Calculated properties

Calculations on the Nb-Mo-Pd compound NbMo3Pd8 (C2/m) with DFT (PBEsol) yield a frequency of the lowest Γ-point optical mode (negative values denote imaginary frequencies) of 93.70 cm⁻¹. Calculations on the Ni-In compound NiIn2 (Fm-3m) (keeping the PdIn2 lattice) with DFT (PBEsol) yield a frequency of the lowest Γ-point optical mode (negative values denote imaginary frequencies) of 113.7 cm⁻¹. With PET-OMAD-S (machine-learned potential), we obtain for the Mo-Pt compound MoPt (Pmma) (shear strain of +3.6% between the [010] and [001] directions) a frequency of the lowest Γ-point optical mode (negative values denote imaginary frequencies) of 86.21 cm⁻¹. With optB88-vdW, we obtain for the Ti-Co-Cu-Sn compound TiCoCuSn (F-43m) a frequency of the lowest Γ-point optical mode (negative values denote imaginary frequencies) of 135.1 cm⁻¹. Calculations on the Mn-Co-Zn compound MnCoZn4 (P4/mmm) (uniaxial [100] strain of -3%, laterally clamped) with PET-OMat-S (machine-learned potential) yield a frequency of the lowest Γ-point optical mode (negative values denote imaginary frequencies) of 77.98 cm⁻¹. With DFT (PBEsol), we obtain for SrMoF6 (P312) a frequency of the lowest Γ-point optical mode (negative values denote imaginary frequencies) of 42.04 cm⁻¹. Calculations on barium rhodium boride (BaRh3B2) (P6/mmm) (biaxial ε_∥ = +2%, (0001) plane) with HSE06 hybrid DFT yield a frequency of the lowest Γ-point optical mode (negative values denote imaginary frequencies) of 80.57 cm⁻¹. Calculations on Cu2SiO4 (I-42d) with r2SCAN meta-GGA yield a frequency of the lowest Γ-point optical mode (negative values denote imaginary frequencies) of 32.68 cm⁻¹.